Task: estimate the DFT (r2SCAN) result for Mo at the (10-13)[1-210] symmetric tilt grain boundary in hcp Ru (1.5 solutes per nm² of boundary) (remark: this method missed its lab check).
Answer: segregation energy at the most favorable segregation site, referenced to the lowest-energy bulk Ru site (negative means segregation is favorable) -0.27 eV